DFT results

* SnNiCoZr (space group F-43m), (110) surface plane, 11.0 Å slab: DFT (PBEsol) surface energy γ 1.6 J m⁻²
* VNbP (space group P31m), Mo atom occupying a vanadium lattice site, sublattice concentration 1/9: r2SCAN meta-GGA substitution energy E_sub 0.6 eV
* TcAg₂I₆ (space group R-3), neutral Li interstitial, supercell size: 36 atoms, reference: pure elements: r2SCAN+SOC (remark: doubtful: it includes the strain energy of another functional's geometry) E_form -2.0 eV
* Ga₆PdRu₅ (space group Immm): DFT (PBEsol) electronic density of states near the Fermi level (within about 0.4 eV) 0.668 states/eV per atom, VRH shear modulus G 97.42 GPa, VRH Young's modulus 254.3 GPa, νH 0.305, longitudinal acoustic velocity (polycrystalline average) 5.728 km s⁻¹, vt (polycrystal) 3.033 km s⁻¹
* Pd₂RhV₂ (space group I4/mmm), (001) surface plane, 9.4 Å slab: r2SCAN meta-GGA surface energy γ 1.3 J m⁻²
* Sn₂SrTe₃ (space group Pmc2₁), In atom occupying a Sn lattice site (6-fold site), sublattice concentration 1/8: PET-OMat-S (machine-learned potential) substitution energy E_sub 0.0 eV
* AlCu₃Ni₄ (space group Pmm2): r2SCAN+rVV10+SOC electronic density of states near the Fermi level (within about 0.4 eV) 0.759 states/eV per atom
* CuGePS (space group R3m), (11-20) surface plane, 9.3 Å slab: r2SCAN meta-GGA electron affinity (EA) 4.8 eV
* Pt₅Rh₂Mo₂ (space group C2/m): PET-OMat-S (machine-learned potential) atomic volume 15 Å3/atom
* α-tin(II) sulfide (space group Pnma), Ir atom occupying a Sn lattice site, sublattice concentration 1/16: SCAN+rVV10 cell spin magnetic moment 1.001 μ_B, maximum spin magnetic moment on a single atom 0.491 μ_B
* V2W (space group I4/mmm): GAM electronic density of states near the Fermi level (within about 0.4 eV) 1.218 states/eV per atom
* CuNi₂Co (space group R-3m): BEEF-vdW magnetic moment 0.7 Bohr magnetons per atom
* Ir₃Cr (space group P6₃/mmc), neutral Cr-site vacancy, 24-atom supercell: r2SCAN meta-GGA (remark: doubtful) cell spin magnetic moment 4.514 μ_B
* Ru₅Cr (space group P1): optB88-vdW electronic density of states near the Fermi level (within about 0.4 eV) 0.942 states/eV per atom
* vanadium digermanide (space group P6₂22), (11-20) surface plane, 8.7 Å slab: r2SCAN+D3(BJ)-ATM surface energy γ 1.6 J m⁻²
* Cu₃Cr₄LaO₁₂ (space group Im-3), N atom occupying an O lattice site, sublattice concentration 1/24: r2SCAN meta-GGA (remark: doubtful) electronic density of states near the Fermi level (within about 0.4 eV) 0.309 states/eV per atom, spin polarisation in the vicinity of the Fermi level 65.53 %, cell spin magnetic moment 13 μ_B, maximum spin magnetic moment on a single atom 2.049 μ_B